Calculated properties

PdBr2 (C2/c), +1.2% shear strain between [001] and [010]
functional: PBE+D3(BJ)
lowest optical phonon at the zone centre (negative if imaginary): 30.11 cm⁻¹

CdHgSeTe (P3m1, No. 156)
functional: DFT (PBEsol)
lowest optical phonon at the zone centre (negative if imaginary): 22.94 cm⁻¹

CeIr$_{5}$ (P6/mmm, No. 191)
functional: MACE-MPA-0 (machine-learned potential)
lowest optical phonon at the zone centre (negative if imaginary): 16.27 cm⁻¹

R8 Si (R-3)
functional: DFT (PBEsol)
lowest optical phonon at the zone centre (negative if imaginary): 119.0 cm⁻¹

Hg$_{2}$SeTe (P3m1, No. 156), keeping the Cd$_{2}$SeTe lattice
functional: DFT (PBEsol)
lowest optical phonon at the zone centre (negative if imaginary): 16.89 cm⁻¹

germanium(II) telluride, 2D slab
functional: DFT (PBEsol)
lowest optical phonon at the zone centre (negative if imaginary): 23.15 cm⁻¹

NiCu$_{2}$Hg (P4/mmm, No. 123)
functional: DFT-LDA
lowest optical phonon at the zone centre (negative if imaginary): 107.1 cm⁻¹

KFe2Sb2 (I4/mmm)
functional: MACE-MPA-0 (machine-learned potential)
lowest optical phonon at the zone centre (negative if imaginary): 72.31 cm⁻¹